Simulation summary

HfZrO4 (I41/a), +3% biaxial strain in the (001) plane | PBEsol | strain along the (001) plane normal: -1.044 %
Mn2BiAs (P-6m2) | RPBE | mean atomic volume: 20.7 Å³/atom
cubic Laves phase GdNi2 | WC | theoretical bandgap: 0.00 eV
tetragonal ReMoO6 (P4mm, #99) | PBE | minimum optical phonon frequency ω_min at the Γ point (imaginary modes negative): 57.03 cm^-1
orthorhombic TaMo2ReS8 (Pmm2, #25), -1.5% biaxial strain in the (010) plane, other dimensions held | vdW-DF-C09 | N(E) within ~0.4 eV of EF: 0.388 states/eV per atom
orthorhombic Dy2MnZn2Ge6 (Cmcm, #63) | PBE | formation energy from the elements: -0.38 eV per atom
orthorhombic LiMn2HgF7 (Imma, #74) | PBE+U | formation energy from the elements: -2.59 eV per atom
tetragonal Tl2SbBi (P4/mmm, #123), at 6 GPa | vdW-DF2 (remark: doubtful) | electronic DOS g(EF): 0.521 states/eV per atom | average Fermi velocity: 6.493 10⁵ m/s